C (carbon), ultrathin sheet, 2L, θ = 0°, C-over-hollow registry | HSE06 (remark: doubtful) | WF 4.33 eV
TaS$_{2}$ (tantalum(IV) sulfide), ultrathin sheet | rSCAN | WF 6.09 eV